PET-MAD-S 1.6 (machine-learned potential) predicts that Al_Zn (next to 1 Ni, 7 Rh and 6 Zn) in Rh₂NiZn₃ (P3̄m1, No. 164) (on 1 of 18 sublattice sites) has a substitutional energy of -1.48 eV.
PET-OMat-S (machine-learned potential) gives PdPtNi₂Sn₄ (P4mm, No. 99) a ΔH_mix relative to PdNiSn₂ (P4mm) and PtNiSn₂ (P4mm) of 1.160 meV atom⁻¹.
DFT (PBEsol) gives Hf_Lu in M-type LuTaO₄ (C2/c, No. 15) (on 1 of 4 sublattice sites) a substitutional energy of 1.90 eV.
SevenNet-l3i5 (machine-learned potential) predicts that Ag₄Al (I4/m, No. 87) (remark: without LO-TO splitting) has a top zone-centre optical mode of 166 cm-1.
optB88-vdW predicts that a neutral Ni-on-Sb antisite (4-fold site) in Sr2Ni4SnSb3 (P-4m2) (30-atom cell, from the pure elements) (remark: doubtful: it includes the strain energy of another functional's geometry) has a formation enthalpy of 1.06 eV.
HSE06+D3(BJ) gives InSiTe3 (P-31m) a calculated largest gap near E_F of 0.780 eV and a calculated E_gap (HOMO-LUMO) of 0.780 eV.
DFT-LDA predicts that the (100) surface of InAlS2 (I4/mcm) (7.8 Å film) has a density of states N(E) averaged over approximately E_F ± 0.2 eV of 0.091 states/eV per atom.
r2SCAN meta-GGA predicts that NbPd (P4/mmm, No. 123) has a density of states N(E) averaged over approximately E_F ± 0.2 eV of 0.799 states/eV per atom and an average v_F of 5.142 10⁵ m/s.
r2SCAN meta-GGA gives a (110) slab of MgHfIr₂ (Fm3̄m, No. 225) (4.5 Å thick) a surface energy γ of 2.06 J m-2.
DFT (PBEsol) predicts that Ti_La⁰ in LaTi₂Rh₂ (I4/mmm, No. 139) (25 atoms/cell) (remark: doubtful: a missing or small moment may come from starting with too little spin, or none) has a density of states N(E) averaged over approximately E_F ± 0.4 eV of 0.984 states/eV per atom.
r2SCAN+SOC predicts that v_Ge⁰ (next to 3 Ge, 2 Si, 2 Ti and 3 V) in Ti₃VGe₄Si₄ (C2, No. 5) (relative to the pure elements, supercell of 36 atoms) (remark: doubtful: it includes the strain energy of another functional's geometry) has a formation enthalpy of 1.53 eV.
r2SCAN meta-GGA predicts that Rb_Ba in BaAuGe (P6₃/mmc, No. 194) (Rb doping level: 25%) has an a-axis lattice constant of 4.434 Å, a c of 10.13 Å, a ⟨d_NN⟩ (dopant site, 12-fold coordination) of 3.774 Å and a ΔV_atom/V_atom of 1.998 %.
DFT (PBEsol) gives a (010) slab of ordered Ga₀.₄Al₀.₆As (Cm, No. 8) (4.0 Å thick) a surface energy γ of 0.63 J m-2.
r2SCAN meta-GGA gives Y_Sr (site 3 of 3) in SrSiO₃ (P1̄, No. 2) (on 1 of 6 sublattice sites) a substitutional energy of 1.40 eV.
PBEsol+D3(BJ) gives the (100) surface of SnGe4C (I-4m2) (7.6 Å film, hydrogen-capped) (remark: doubtful: it includes the strain energy of another functional's geometry) a γ (relative to bulk and molecular H₂) of 0.044 J m-2.
DSH predicts that ZnGa₂SnN₄ (I4̄, No. 82) has a calculated largest gap near E_F of 2.252 eV and a calculated E_gap (HOMO-LUMO) of 2.252 eV.
r2SCAN+SOC gives Bi_Te (site 3 of 4) in Nb₂MoSe₂Te₄ (P3m1, No. 156) (on 1 of 16 sublattice sites) (remark: doubtful: the cells may differ in a second way, such as a distortion that only some of them made, so their differences needn't come from the stated change) a density of states N(E) averaged over approximately E_F ± 0.4 eV of 0.556 states/eV per atom.
MACE-MPA-0 (machine-learned potential) gives V_S⁰ (site 2 of 2) in Cd₃Zn₃S₄Se₂ (P4̄m2, No. 115) (relative to the pure elements, supercell of 24 atoms) a formation enthalpy of 2.74 eV.
HSE06 hybrid DFT predicts that the (100) surface of TiRh2Al (I4/mmm) (6.2 Å film) has a work function of 4.41 eV.
DFT (PBEsol) gives Fe₂PdMn₆ (C2/m, No. 12) (remark: not the ground state; doubtful) a volume of 11.0 Å^3/atom.
HSE06 hybrid DFT gives a neutral O vacancy in CoGaB2O6 (R-3) (40-atom cell) a calculated E_gap (HOMO-LUMO) of 0.895 eV, a net spin magnetisation per cell of 14 μ_B and a highest spin moment of any atom of 3.227 μ_B.
PET-OMat-S (machine-learned potential) gives ordered Ga₀.₂₅Al₀.₇₅Sb₀.₅As₀.₅ (Amm2, No. 38) a volume of 26.8 Å^3/atom.
r2SCAN meta-GGA gives a (110) slab of ordered Ba₀.₂₅Sr₀.₇₅S (P4/mmm, No. 123) (9.1 Å thick) a surface energy γ of 0.41 J m-2.
r2SCAN meta-GGA predicts that a (100) slab of ordered Mg₀.₅Zn₀.₅O (P4̄m2, No. 115) (8.1 Å thick) has a CBM depth below vacuum of 3.31 eV.